Ge1 Rh1 Ti1 (space group P6₃/mmc) | PET-OMAD-S (machine-learned potential) | elastic constant C44 19.57 GPa | Poisson's ratio (Hill average) 0.385 | longitudinal speed of sound in a polycrystal 5.218 km/s | transverse speed of sound in a polycrystal 2.255 km/s | elastic Debye temperature 312.4 K